Calculated properties

Calculations on the gas-phase dissociation SiH2(NEt2)2 → SiH2(NEt2) + NEt2 with ωB97M-V//ωB97X-D3(BJ) (remark: not checked against measurements) yield a BDE at 0 K of 3.99 eV.